Computed values

Nb by r²SCAN → density of states within about 0.2 eV of the Fermi energy 1.440 states/eV per atom, mean Fermi speed 5.854 10⁵ m/s
CaReSbBi [I4/mmm] by GGA-PBE → density of states within about 0.2 eV of the Fermi energy 0.692 states/eV per atom
TaMoTe4, sheet by rev-vdW-DF2 → density of states within about 0.2 eV of the Fermi energy 0.717 states/eV per atom
Pd6Ge2Si [P-6], +1.5% biaxial strain parallel to (0001), zero out-of-plane strain by revPBE → density of states within about 0.2 eV of the Fermi energy 0.226 states/eV per atom
Fe2CoPdB2 [Cm], same cell size and shape as Fe2CoNiB2 by WC → density of states within about 0.2 eV of the Fermi energy 0.831 states/eV per atom, spin polarization near the Fermi level -41.70 %, largest on-site spin moment 1.994 Bohr magnetons
AgS [C2/c] by LAK → density of states within about 0.2 eV of the Fermi energy 0.357 states/eV per atom, mean Fermi speed 5.876 10⁵ m/s
Mn3Fe3Ga2C2 [P-4m2] by RPBE → density of states within about 0.2 eV of the Fermi energy 0.751 states/eV per atom, spin polarization near the Fermi level -31.00 %, largest on-site spin moment 2.067 Bohr magnetons
ScAu2 [I4/mmm] by LAK → density of states within about 0.2 eV of the Fermi energy 0.351 states/eV per atom, mean Fermi speed 6.105 10⁵ m/s
GaSb, sheet by DFT-LDA (remark: doubtful) → density of states within about 0.2 eV of the Fermi energy 0.239 states/eV per atom
TiYAl2O6 [P4/mmm] by BLYP → density of states within about 0.2 eV of the Fermi energy 0.189 states/eV per atom, spin polarization near the Fermi level 99.92 %, largest on-site spin moment 0.955 Bohr magnetons
Ga4As [P-43m], same cell size and shape as Ga4P by GGA-PBEsol → density of states within about 0.2 eV of the Fermi energy 0.365 states/eV per atom
CaCu5-type GdCo5, -3% [0001] uniaxial strain by LAK → density of states within about 0.2 eV of the Fermi energy 1.152 states/eV per atom, spin polarization near the Fermi level -67.55 %, largest on-site spin moment 6.531 Bohr magnetons